According to r2SCAN+rVV10, Rb<sub>2</sub>Pu<sub>2</sub>HfS<sub>6</sub> (C2/m) has an average Bader volume per Rb atom of 28.4 Å^3, an average Bader volume per Pu atom of 20.5 Å^3, an average Bader volume per Hf atom of 12.5 Å^3 and an average Bader volume per S atom of 32.2 Å^3.
According to r2SCAN, SrCa<sub>2</sub>Ni (C2/m) has an average Bader volume per Sr atom of 42.6 Å^3, an average Bader volume per Ca atom of 23.1 Å^3 and an average Bader volume per Ni atom of 42.0 Å^3.
At the r2SCAN+U level, Sr<sub>2</sub>FeCrO<sub>6</sub> (P1) shows an average Bader volume per Sr atom of 15.2 Å^3, an average Bader volume per Fe atom of 7.2 Å^3, an average Bader volume per Cr atom of 6.2 Å^3 and an average Bader volume per O atom of 11.9 Å^3.
According to r2SCAN+rVV10, TaBr<sub>2</sub>Cl<sub>2</sub> (Immm) has an average Bader volume per Ta atom of 12.7 Å^3, an average Bader volume per Br atom of 31.2 Å^3 and an average Bader volume per Cl atom of 28.8 Å^3.